DFT results

CaBiO3 (R3) / r2SCAN / ωLO,max 604 cm^-1
Er₂Sn₂O₇ pyrochlore / r2SCAN / ωLO,max 707 cm^-1
Cs4Fe2S5 (P-1) / r²SCAN+rVV10 and HSE06 / ωLO,max 388 cm^-1
Ba₂MnS₃ (Pnma) / r²SCAN+rVV10 and HSE06 / ωLO,max 325 cm^-1
RuSbO₄ (I4₁md) / r²SCAN and HSE06 / ωLO,max 741 cm^-1
Ba3Fe2TiO9 (P63mc) / r²SCAN+U and HSE06 / ωLO,max 775 cm^-1
Ba₃Sr₂CaTe₆ (C2/m) / r²SCAN and r²SCAN+rVV10 / ωLO,max 178 cm^-1
SrCo₂V₂O₈ (I4₁cd) / r²SCAN+U and HSE06 / ωLO,max 919 cm^-1
MnB2O4 (P21/c) / r²SCAN+U and HSE06 / ωLO,max 1212 cm^-1
IrSbS (Pca2₁) / r2SCAN / ωLO,max 365 cm^-1
ScSe₂ (C2/m) / r2SCAN / ωLO,max 302 cm^-1
BaPbF6 (R-3) / r2SCAN / ωLO,max 525 cm^-1
K₈SnSb₄ (Fd-3m) / r²SCAN and r²SCAN+rVV10 / ωLO,max 167 cm^-1
infinite-layer SrFeO2 (P4/mmm) / r²SCAN+U and HSE06 / ωLO,max 646 cm^-1
Ba₂Ca₂BiSbO (I4mm) / r²SCAN and r²SCAN+rVV10 / ωLO,max 330 cm^-1
C₁₄H₂₄FeKN₈ (I4/m) / r²SCAN+rVV10 and HSE06 / ωLO,max 3196 cm^-1